ordered ScSn0.5Ge0.5 (P2_1/m) / DFT-r2SCAN / permittivity at 633 nm (ε1): 8.1 / permittivity at 633 nm (ε2): 16
ZrNi2Ge3 (I4/mmm) / DFT-r2SCAN / permittivity at 633 nm (ε1): 0.88 / permittivity at 633 nm (ε2): 25